We ran BEEF-vdW on rev-vdW-DF2 geometries on an ordered monolayer of the phosphonic acid C11H26NO3P (R-PO(OH)2 → RPO3H* + H*, R = 11-aminoundecyl, H* on a surface anion) on clean GaN(10-10) (remark: not checked against measurements; a small difference, which magnifies errors; at one density or more, protons moved, so the layer isn't quite the equation's product) and found that its energy change per molecule added on taking the packing density from 2.43 to 3.04 per nm² (negative if energy is released) is -5.5 eV and its energy change per molecule added on taking the packing density from 3.04 to 4.06 per nm² (negative if energy is released) is -2.3 eV.
We ran optB88-vdW on rev-vdW-DF2 geometries on an ordered monolayer of the phosphonic acid C10H6F17O3P (R-PO(OH)2 → RPO3* + H2, R = 1H,1H,2H,2H-perfluorodecyl) on bare Al(111) (remark: not checked against measurements; a thicker slab binds a little more weakly; a small difference, which magnifies errors) and found that its energy change per molecule added on taking the packing density from 2.42 to 2.90 per nm² (negative if energy is released) is -5.5 eV and its energy change per molecule added on taking the packing density from 2.90 to 3.63 per nm² (negative if energy is released) is -4.5 eV.
We ran rev-vdW-DF2 on an ordered monolayer of the thiol C10H5F17S (R-SH → RS* + ½ H2, R = 1H,1H,2H,2H-perfluorodecyl) on bare CoSi2(111), ending in a Si-Co-Si trilayer (remark: not checked against measurements; a small difference, which magnifies errors) and found that its energy change per molecule added on taking the packing density from 2.34 to 2.73 per nm² (negative if energy is released) is -2.1 eV and its energy change per molecule added on taking the packing density from 2.73 to 3.28 per nm² (negative if energy is released) is -1.6 eV.
When an ordered monolayer of the sulfonic acid C6H6O3S (R-SO3H → RSO3* + H*, R = phenyl, H* on a surface anion) on adsorbate-free rutile-type GeO2(110) is calculated with r²SCAN+rVV10 on rev-vdW-DF2 geometries (remark: not checked against measurements; sensitive to the slab's thickness; a small difference, which magnifies errors), the energy change per molecule added on taking the packing density from 2.80 to 3.74 per nm² (negative if energy is released) is -1.7 eV.
We ran BEEF-vdW on rev-vdW-DF2 geometries on an ordered monolayer of the alkyne C12H5F17 (Ge-H* + R-C≡CH → Ge-CH=CHR*, R = 1H,1H,2H,2H-perfluorodecyl) on Ge(111), with one H on each top Ge atom (remark: not checked against measurements; a small difference, which magnifies errors) and found that its energy change per molecule added on taking the packing density from 2.41 to 2.89 per nm² (negative if energy is released) is -3.6 eV and its energy change per molecule added on taking the packing density from 2.89 to 3.61 per nm² (negative if energy is released) is -2.2 eV.